| formula | system | functional | remark | result |
|---|---|---|---|---|
| amorphous SiO<sub>2</sub> with 4.1 OH groups per square nanometer | reaction O-H* + BCl3 → O-BCl2* + HCl (first ligand exchange), 1.45 nm² cell | r²SCAN+rVV10 | one patch of a glass that a learned potential made | difference in zero-point energy between the transition state and the adsorbed state -0.04 eV; ZPE correction to the transition state energy, referenced to the separated reactants -0.05 eV; ZPE correction to the adsorption energy of the unreacted adsorbed state 0.00 eV; zero-point correction to ΔE<sub>rxn</sub>, from the separated reactants to the separated products -0.11 eV |
| clean Si(001)-(2×1) apart from the reaction site | reaction CH3* + H* → CH4(g) (recombinative desorption) at neighbouring atoms of two dimers in one row (Ge-CH3 and Ge-H), 2.36 nm² cell | r²SCAN+rVV10 | the reference surface relaxed to a lower form | zero-point correction to the activation barrier -0.11 eV; difference in zero-point energy between the separated products and the reactant state (products minus reactant) 0.01 eV |
| H-passivated Si(001)-(2×1) | reaction H* + H* → H2(g) (recombinative desorption) with one atom from each of two neighbouring top atoms that aren't dimerised (SiH-H and SiH-H), 2.36 nm² cell | r²SCAN+rVV10 | - | zero-point correction to the activation barrier -0.10 eV; difference in zero-point energy between the separated products and the reactant state (products minus reactant) -0.14 eV |